DFT results

At the HSE06 level, the (P_N + Ca_Ga) complex in wurtzite GaN (space group P6₃mc) (S = 1/2 center, net charge 0, symmetry ~C3v) shows a total spin population on the Ca atoms of 0.09 electrons, a total spin population on the Ga atoms of 0.02 electrons, a total spin population on the N atoms of 0.26 electrons and a total spin population on the P atoms of 0.63 electrons.